monoclinic PdPt3Si8 in C2/m was studied in HSE06, where its computed band gap equals 0.00 eV.
tetragonal Ir2PtAl3 in P4/mmm was studied in PBEsol, where its bulk modulus equals 228 GPa.
Within PBEsol, the (010) surface of Ag5Cu4 in Fmmm (4.0 Å film) is found to have a surface energy of 1.33 J/m2.
The (110) surface plane of Z phase (NbCrN) (10.6 Å thick) was studied in mBEEF (remark: doubtful: it includes the strain energy of another functional's geometry), where its surface energy equals 2.01 J/m2.
A neutral Rh vacancy in CaRh3O4 in Pm-3n (32-atom cell) was studied in PBEsol (remark: doubtful: the average over energy may be far from the value at the Fermi level itself, and can even change the other way), where its density of states within about 0.4 eV of the Fermi level equals 0.801 states/eV per atom.
Within PBEsol, tetragonal YIn6 in P4/nbm is found to have an elastic constant C33 of 119.4 GPa, an elastic constant C44 of 17.47 GPa, a Poisson's ratio (Hill average) of 0.333, a longitudinal speed of sound in a polycrystal of 3.370 km/s, a transverse speed of sound in a polycrystal of 1.688 km/s and an elastic Debye temperature of 191.2 K.
Within PBEsol, a neutral In-on-Sb antisite (site 1 of 3) in monoclinic In3Al4As4Sb3 in Cm (pure-element reservoirs, 42-atom supercell) is found to have a defect formation energy of 1.93 eV.
Within HISS, the (100) surface of ScAl2Si in I-4m2 (9.7 Å film) is found to have a density of states within about 0.2 eV of the Fermi level of 0.346 states/eV per atom.
Within MS0, rhombohedral In4Al2P3Sb2As in R3 (remark: doubtful: the gap is so narrow that the bands may be inverted) is found to have a hole mass (harmonic mean over directions) of 0.140 m_e.
rhombohedral Cr2TaNbC4 in R-3m was studied in PBEsol, where its elastic constant C13 equals 178.5 GPa, its elastic constant C33 equals 502.3 GPa, its elastic constant C44 equals 228.4 GPa, its largest spin moment on one atom equals 1.526 μB, its Poisson's ratio (Hill average) equals 0.238 and its longitudinal speed of sound in a polycrystal equals 7.654 km/s.
A neutral interstitial F atom in tetragonal SnGe9Si2 in P-4m2 (pure-element reservoirs, 48-atom supercell) was studied in r²SCAN, where its defect formation energy equals -1.99 eV.
Bf-TiB(100) (9.8 Å thick) was studied in PBEsol, where its surface energy equals 3.46 J/m2.
orthorhombic Rb2PdN2O4Cl2(001) in Cmce (11.6 Å thick) was studied in r²SCAN, where its surface energy equals 0.09 J/m2.
Within HSE06, a Hf substitutional on Ni in CaF2-type NiSi2 (on 1 of 8 sublattice sites) is found to have a density of states within about 0.4 eV of the Fermi level of 0.299 states/eV per atom.
Within optB88-vdW, rhombohedral Pt2CuZn(11-20) in R-3m (4.1 Å thick) is found to have a density of states within about 0.2 eV of the Fermi level of 0.929 states/eV per atom.
A Se substitutional on Te in tetragonal Sc5SbTe4 in I4/m (on 1 of 12 sublattice sites) was studied in HSE06, where its density of states within about 0.4 eV of the Fermi level equals 0.490 states/eV per atom.